Calculated properties

compound, space group, case, theory, remark, result
"substrate-free Hf0.5Zr0.5O2 film with a thickness of 8 cation layers, cut parallel to the (011) plane of the polar Pca21 crystal", -, "polar axis: c, ordering: alternate Hf and Zr planes, adsorbate loading per face: 2 H2O per 37 Å²", r²SCAN+rVV10, not checked against measurements; it may have no barrier to the lower form; only metastable, average Bader charge per cation in cation layer 7 from the P+ surface 2.66 e; average Bader charge per cation in cation layer 8 from the P+ surface 2.68 e
the reaction SiClF* → SiF* + Cl* on Si-terminated Mo5Si3(110), -, -, rev-vdW-DF2, not checked against measurements, energy of reaction with all species adsorbed separately -0.25 eV
gaseous HfCl3(acac)⁻, -, "doublet, anion of: (acetylacetonato)trichlorohafnium", ωB97X-D3(BJ), -, ZPE correction 3.112 eV
"Re_W in freestanding 1L WSe2 (2H phase, biaxial strain ε = +2%)", -, -, rev-vdW-DF2, not checked against measurements, formation energy of the neutral defect relative to bulk hcp Re and bulk bcc W 1.48 eV
Ag substituting for Mo at the (112)[1-10] symmetric tilt grain boundary in C11b MoSi2, -, one solute atom per 0.82 nm², RPBE, not checked against measurements, "Δ(2γ_int) per solute atom in the Rice-Wang model, solute at its most stable site on either fracture surface (negative = embrittling) -2.12 eV"
amorphous In-Ga-Zn oxide (In:Ga:Zn = 1:3:2), -, "O atom (bonded to 1 In, 1 Ga and 1 Zn; to 1 In, 1 Ga and 2 Zn without the defect; 1.61 Å from the defect) at interstitial H (charge +1; as a hydroxyl; nearest metals Zn at 2.2 Å, Zn at 2.4 Å, Ga at 2.4 Å, Zn at 2.5 Å and Zn at 2.5 Å)", HSE06 on r²SCAN geometries, "such values missed their lab check; a learned potential made the glass; the sign means little, as η is near 1", ¹⁷O NMR quadrupolar coupling parameter C_Q 4.14 MHz
isolated system of one neutral scandium atom and one neutral krypton atom, -, lowest unrestricted SCF solution located, scalar-relativistic r²SCAN, -, difference between the numbers of majority- and minority-spin electrons at 2 Å 1
α-quartz GeO2, P3121, "vacancy of O, charge +1, spin 1/2, about C1 symmetry, nucleus: O with 2 Ge at 1.74 to 1.76 Å, 1.76 Å from the atom with the most spin", r²SCAN on HSE06 geometries, this charge is never the stable one; in a test radical the isotropic part was over 25% off the all-electron value, Fermi contact hyperfine coupling a_iso of ¹⁷O -82.5 MHz; b(¹⁷O) in A∥ = a + 2b -12.6 MHz